Computed values

| Crystal | Space group | Case | Functional | Remark | Result |
|---|---|---|---|---|---|
| SnLa₂MgO₆ | No. 148 | - | OFR2 | - | atomic volume 12.7 Å3/atom |
| ZnHg₂Mg₃S₆ | No. 156 | - | LDA | - | computed VBM–CBM gap 0.62 eV |
| zinc silicon nitride | No. 160 | (101̄0)-plane biaxial strain: -0.5% | PET-OMat-S+D3(BJ) (machine-learned potential) | - | atomic volume 10.4 Å3/atom |
| Mg2ZrRh4In | P4/mmm | - | LAK | - | atomic volume 16.6 Å3/atom |
| RhKSe₂ | No. 166 | - | PET-OMat-S (machine-learned potential) | without LO-TO splitting | highest phonon wavenumber at q = 0 (without LO–TO splitting) 221 cm⁻¹ |
| NiRhNb₆ | No. 200 | - | r²SCAN+rVV10 | - | atomic volume 16.5 Å3/atom |
| Sr2Mn3As2O2 | I-4m2 | - | SOGGA | - | E_form -1.31 eV per atom |
| InNi₂Nb | No. 123 | - | HSE06 | - | density of states within about 0.2 eV of the Fermi energy 0.376 states/eV per atom; ⟨vF⟩ 5.641 10⁵ m/s |